Computed values

Compound & Symmetry & System & Functional & Density of states within about 0.2 eV of the Fermi level [states/eV per atom] & Spin polarisation near the Fermi level [%] & Largest spin moment on one atom [μB] \\
\hline
La2Rh4FeSb3 & P-4m2 & on the lattice of La2Rh4FeAs3 & HSE03 & 0.401 & -33.14 & 3.290 \\